Calculated properties

Ga2O3 (C2/m), cleavage through a sheet of interstitial H in the (100) plane, β-gallia-type structure, axes b < c < a, β = 104°, 5.64 H per nm² or 1 per primitive cell of the plane, neutral cell, cut between atomic planes 1.83 Å apart, with O outermost on both sides, with H on the relaxed surface after cleaving; r2SCAN meta-GGA (remark: on a k-mesh that may miss the band edges); computed electronic gap of the slab including its surface bands: 0.00 eV